Calculated properties

Calculations on InAlSe₃ in Cc, no. 9 with vdW-DF2 yield a formation energy from the elements of -0.82 eV atom⁻¹.
Calculations on Ti3Nb3C4N2 in P4mm with SG4 yield a formation energy from the elements of -1.04 eV atom⁻¹.
Calculations on La2PdCu in Fm-3m with MACE-MPA-0 (machine-learned potential) yield a formation energy from the elements of -0.45 eV atom⁻¹.
With r2SCAN meta-GGA, we obtain for AgRhSe₂ in R3m, no. 160 a formation energy from the elements of -0.30 eV atom⁻¹.
Calculations on Ga₄AlSb₅ in Imm2, no. 44 with HSE06 hybrid DFT yield a formation energy from the elements of -0.26 eV atom⁻¹.
Calculations on Si₃Ge₂Sn in I4̄m2, no. 119 with WC (remark: doubtful: it includes the strain energy of another functional's geometry) yield a formation energy from the elements of 0.07 eV atom⁻¹.
Calculations on Mg₂ZnCd₂S₂Te₃ in Cm, no. 8 with DFT (PBEsol) yield a formation energy from the elements of -0.67 eV atom⁻¹.
Calculations on tetragonal LaVO4 in I41/amd with HSE06 hybrid DFT yield a formation energy from the elements of -3.17 eV atom⁻¹.